DFT results

Formula	Symmetry	Theory	Result
ordered In0.2Ga0.4Al0.4Sb0.8As0.2	Cm, #8	PBE	avg. distance from Sb to its 4 NNs 2.714 Å; avg. distance from As to its 4 NNs 2.585 Å
Al3In3Sb4As2	Cm, #8	PBEsol	avg. distance from Sb to its 4 NNs 2.725 Å
FeSbS	P21/c	PBEsol	avg. distance from Sb to its 4 NNs 2.555 Å
ordered In0.25Ga0.5Al0.25Sb0.5As0.5	Cm, #8	r2SCAN	avg. distance from Sb to its 4 NNs 2.669 Å; avg. distance from As to its 4 NNs 2.547 Å
Bi2CoMnSb2	Pm, #6	PBE	avg. distance from Sb to its 4 NNs 2.713 Å; avg. distance from Bi to its 4 NNs 2.808 Å
Al4Ga2P2Sb3As	P1, #1	r2SCAN	avg. distance from Sb to its 4 NNs 2.637 Å